* C4O3Zr8 in C2/m, No. 12, neutral oxygen-site vacancy (V_O) (site 1 of 2), simulation box of 30 atoms: HSE06 hybrid DFT D(E) averaged from about 0.4 eV below to about 0.4 eV above EF 0.272 states/eV per atom
* ordered Hf0.25Zr0.75S2 in P2/m, No. 10: MACE-MPA-0+D3(BJ) (machine-learned potential) volume per atom 21.9 Å^3/atom
* AsCoNi(10-10) in P-62m, No. 189, 5.2-Å-thick slab: AM05 (remark: doubtful: it includes the strain energy of another functional's geometry) surface energy σ 1.72 J/m²
* FeNi2 in Cmcm, No. 63: DFT (PBEsol) compression modulus 217 GPa
* Ag3Au4In2(100) in C2/m, No. 12, 8.8-Å-thick slab: PBEsol+D3 (remark: doubtful: it includes the strain energy of another functional's geometry) surface energy σ 1.57 J/m²
* Al5As4GaSb2 in P2, No. 3, tin substitutional on aluminum (Sn_Al) (site 1 of 3), substitution level 1/10: HSE06 hybrid DFT computed width of the largest electronic gap close to EF 0.791 eV, computed E_LUMO − E_HOMO 0.000 eV
* Nb8W in I4/mmm, No. 139: r2SCAN meta-GGA D(E) averaged from about 0.2 eV below to about 0.2 eV above EF 1.258 states/eV per atom
* Cu5Si in Cm: SG4 D(E) averaged from about 0.4 eV below to about 0.4 eV above EF 0.296 states/eV per atom
* Bi2O8RuTi in Amm2, No. 38: PBEsol+DMFT computed E_gap 0.00 eV
* TaW2Mo4 in I4mm, (110) surface, 6.7 Å film: HSE06 hybrid DFT (remark: doubtful: it includes the strain energy of another functional's geometry) surface energy σ 3.53 J/m²
* Cs2MoOF5, (100) film, about 10 Å thick ({110} on the underlying cubic axes): HSE12 CBM depth below vacuum 2.94 eV
* CKN6O2 in P-1, No. 2: HSE06 hybrid DFT computed minimum vertical band gap 4.427 eV
* Nb2TaW6 in C2/m, No. 12: r2SCAN meta-GGA D(E) averaged from about 0.4 eV below to about 0.4 eV above EF 0.447 states/eV per atom
* D03 Fe3Ga, copper substitutional on iron (Cu_Fe) (next to 8 Fe), substitution level 1/24: r²SCAN+rVV10 D(E) averaged from about 0.4 eV below to about 0.4 eV above EF 0.733 states/eV per atom, spin polarization around the Fermi energy -54.66 %, largest single-site spin moment (m_max) 2.713 μB
* Ge2MnVZr2(001) in P-4m2, No. 115, 7.1-Å-thick slab: DFT (PBEsol) work function φ 3.24 eV
* Br2ClY in C2/m, No. 12: LAK (remark: doubtful: it includes the strain energy of another functional's geometry) heat of formation -2.44 eV per atom